A Cl-on-O substitution (Cl$_{\mathrm{O}}$) in post-aragonite BaCO$_3$ (crystallographic site 4e, x/a = 0.25, y/b = 0.55, z/c = 0.63) was studied in r2SCAN with HSE06 band edges (remark: further charges may be stable), where its emission width at 300 K (hole capture at charge 0) equals 1.03 eV.
An interstitial H atom (H$_{\mathrm{i}}$) in chromatite (CaCrO$_4$) was studied in DD-RSH-CAM, where its transition level above valence band (+1/0) equals 2.27 eV and its transition level below conduction band (+1/0) equals 3.29 eV.
Within r2SCAN with HSE06 band edges, an interstitial Ti atom (Ti$_{\mathrm{i}}$) in monoclinic ZrO$_2$ (P2$_1$/c) (Δμ at the growth limit of lowest defect ΔH$_f$) is found to have a formation energy with Fermi level at valence band top (charge +4) of -10.80 eV, a formation energy with Fermi level at valence band top (charge +3) of -8.30 eV, a formation energy with Fermi level at valence band top (charge +2) of -5.20 eV, a formation energy with Fermi level at valence band top (charge 0) of 3.19 eV, a formation energy with Fermi level at valence band top (charge -1) of 7.81 eV and a formation energy with Fermi level at valence band top (charge -2) of 12.78 eV.
V on Ge's site in Ge3SeS2 (P21/m) (site 2e at 0.26 0.25 0.49) was studied in r2SCAN+rVV10 with HSE06 band edges (remark: further charges may be stable), where its zero phonon line (hole capture at charge -2) equals 0.56 eV, its relaxation energy (hole capture at charge -2) equals 0.11 eV, its mean phonon energy (hole capture at charge -2) equals 34 meV, its classical barrier to nonradiative capture (hole capture at charge -2) equals 0.44 eV, its emission peak if radiative (hole capture at charge -2) equals 0.45 eV and its emission width at 300 K (hole capture at charge -2) equals 0.19 eV.
A dilute Ni solute in L12 TiAl3 (Pm-3m) was studied in r²SCAN (remark: it replaces Al; with a chemical potential of -0.22 eV for the replaced atom), where its heat of solution from its element equals -1.39 eV.
Within r2SCAN+rVV10, a (010) slab of orthorhombic Sc$_4$Bi$_3$Te (Cmmm) (top layer Sc$_2$BiTe, then Sc$_2$Bi$_2$ and, on the other side, top layer Sc$_2$Bi$_2$, then Sc$_2$BiTe) is found to have a mean surface energy of 0.65 J/m² and a mean tensile surface stress averaged over directions of 1.4 N/m.
A N vacancy defect (Vac$_{\mathrm{N}}$) in orthorhombic Ga$_2$AlN$_3$ (Imm2) (4d site at (0, 0.16, 0.76)) was studied in DD-RSH-CAM, where its transition level above valence band (0/-1) equals 4.07 eV and its transition level below conduction band (0/-1) equals 0.25 eV.
Within DD-RSH-CAM, a Li-on-Zn substitution (Li$_{\mathrm{Zn}}$) in rhombohedral Cd$_4$ZnSe$_5$ (R3m) (remark: further charges may be stable) is found to have a transition level above valence band (+1/-1) of 0.45 eV and a transition level below conduction band (+1/-1) of 1.63 eV.